First-principles data

According to r2SCAN+rVV10, C7H7N3 in Pca2_1 has a dNN(H–N) of 1.01 angstrom, a dNN(C–H) of 1.08 angstrom, a dNN(C–N) of 1.16 angstrom and a C–C nearest-neighbor distance of 1.38 angstrom.

At the r2SCAN shifted to the HSE06 gap level, DyErO2S in P3m1 (remark: 4f levels left out) shows a direct absorption onset at α = 1 μm⁻¹ of 4.79 eV, a calculated absorption onset relative to the band gap of 0.67 eV, a direct absorption onset at α = 10 μm⁻¹ of 5.56 eV, an α at 589 nm (direct transitions only) of 0.00 per μm and an ideal PCE at 0.5 μm absorber thickness (direct transitions only) of 0.0 %.

At the r2SCAN meta-GGA level, LiPd2Sn in Fm-3m shows a g(EF) of 0.37 per eV per atom.

According to r2SCAN+rVV10, Rb2MoS4 (dirubidium tetrathiomolybdate) in Pnma has a Pugh's ductility index (B/G) of 1.78, a longitudinal sound velocity of 3.22 km s⁻¹, a shear-wave speed cs of 1.83 km s⁻¹, an average sound speed v_avg of 2.03 km s⁻¹, a characteristic Debye temperature Θ of 196 K and a κph,min of 0.40 W m-1 K-1.

According to r2SCAN meta-GGA, Sc3PdO in I4/mcm has a heat of formation of -1.71 eV/atom.

According to r2SCAN meta-GGA, Sc4TiCo5 in P4/mmm (remark: metallic, and in good metals electrons carry most of the heat) has a Pugh's ductility index (B/G) of 1.56, a longitudinal sound velocity of 5.96 km s⁻¹, a shear-wave speed cs of 3.50 km s⁻¹, an average sound speed v_avg of 3.88 km s⁻¹, a characteristic Debye temperature Θ of 468 K and a κph,min of 1.2 W m-1 K-1.

According to r2SCAN+rVV10, C20H14N2 in P-1 has a Pugh's ductility index (B/G) of 2.33, a longitudinal sound velocity of 3.96 km s⁻¹, a shear-wave speed cs of 2.07 km s⁻¹, an average sound speed v_avg of 2.32 km s⁻¹, a characteristic Debye temperature Θ of 322 K and a κph,min of 0.99 W m-1 K-1.

According to r2SCAN meta-GGA, VCrB in Cmcm has a Cr NQCC (absolute value) of 4.48 MHz, a maximum chromium nuclear quadrupole resonance (NQR) frequency of 2.32 MHz, a principal EFG component Vzz at the B site of 0.09 ×10²¹ V/m², an EFG asymmetry (B) of 0.45, a B NQCC (absolute value) of 0.084 MHz and a maximum boron nuclear quadrupole resonance (NQR) frequency of 0.044 MHz.

According to r2SCAN meta-GGA, Ta3PdN in Cmcm has an elastic tensor component C11 of 372 GPa, an elastic tensor component C12 of 208 GPa, an elastic tensor component C13 of 201 GPa, an elastic tensor component C22 of 371 GPa, an elastic tensor component C23 of 166 GPa and an elastic tensor component C33 of 410 GPa.

According to r2SCAN+rVV10, Tl2NpBr6 in P-31m has a m*_DOS (electrons) of 15 mₑ, an effective density of states for electrons at T = 300 K of 1.5e+21 cm⁻³, a ΔE to next CB (same spin) of 0.00 eV, an energy offset to the CBM of the other spin channel of 0.58 eV, an effective mass (holes) of 0.88 mₑ and a mdh* of 0.59 mₑ.

At the r2SCAN+rVV10 level, C6H3ONCl4 in P-1 shows a calculated E_gap of 2.39 eV.

At the r2SCAN meta-GGA level, MgZrAgSn in Pmmm shows a wavelength of the reflectance dip of 390 nm and a minimum reflectance of the dip of 44 %.

According to r2SCAN+rVV10, RbCdRuCl6 in C2 has a net spin moment of 0.11 μB per atom.

At the r2SCAN meta-GGA level, ZrTi2Ru in Immm shows an average partial charge on zirconium by Bader partitioning of 0.92 e, an average partial charge on titanium by Bader partitioning of 0.66 e and an average partial charge on ruthenium by Bader partitioning of -2.24 e.

According to r2SCAN meta-GGA, Sc5Si3 in I4/mcm has a Sc 3d PDOS at EF (states/eV/Sc atom) of 1.01 and a Si 3p PDOS at EF (states/eV/Si atom) of 0.083.

According to r2SCAN meta-GGA, YV2Co10 in Immm has an atomic volume of 12.3 Å3/atom.

According to r2SCAN+U, K3Ni2O4 in P2_1/m has an average partial charge on potassium by Bader partitioning of 0.82 e, an average partial charge on nickel by Bader partitioning of 1.06 e and an average partial charge on oxygen by Bader partitioning of -1.15 e.

According to r2SCAN meta-GGA, CsLaNb2O7 in P4/mmm has a m*_DOS (electrons) of 1.4 mₑ, an effective density of states for electrons at T = 300 K of 4.2e+19 cm⁻³, an energy distance from the lowest conduction band to the next of 0.04 eV, an effective mass (holes) of 3.1 mₑ, a mdh* of 5.9 mₑ and a 300 K effective density of valence-band states NV of 3.6e+20 cm⁻³.

According to r2SCAN meta-GGA, ZrPt5As in P4/mmm has a mean Bader atomic volume of zirconium of 11.4 Å³, a mean Bader atomic volume of platinum of 18.3 Å³ and a mean Bader atomic volume of arsenic of 13.5 Å³.

At the r2SCAN+rVV10 level, CsTlTe in C2/m shows a principal EFG component Vzz at the Cs site of -6.00 ×10²¹ V/m², an EFG asymmetry (Cs) of 0.11, a Cs NQCC (absolute value) of 0.498 MHz, a maximum cesium nuclear quadrupole resonance (NQR) frequency of 0.106 MHz, a principal EFG component Vzz at the Tl site of -2.96 ×10²¹ V/m² and an EFG asymmetry (Tl) of 0.90.

According to r2SCAN meta-GGA, ordered Sr0.5Ca0.5F2 in P4/mmm has an in-plane (ab) hole effective mass of 2.7 mₑ and an effective mass of holes in the c direction of 4.2 mₑ.

According to r2SCAN meta-GGA, ScIrB4 in Pbam has an elastic tensor component C44 of 94.0 GPa, an elastic tensor component C55 of 106 GPa and an elastic tensor component C66 of 204 GPa.

According to r2SCAN meta-GGA, BaNiAl9 in P6_3/mmc has an imaginary dielectric function ε2 (interband only) at 0.5 eV of 73, an imaginary dielectric function ε2 (interband only) at 0.75 eV of 75, an imaginary dielectric function ε2 (interband only) at 1 eV of 56, an imaginary dielectric function ε2 (interband only) at 1.25 eV of 58, an imaginary dielectric function ε2 (interband only) at 1.5 eV of 45 and an imaginary dielectric function ε2 (interband only) at 2 eV of 35.

According to r2SCAN+rVV10 shifted to the HSE06 gap, MoO2IBr in Cc has a refractive index nc at 589 nm of 2.85, a refractive index n at 589 nm for polarisation normal to (100) of 2.83 and a RI at 589 nm (along b) of 2.85.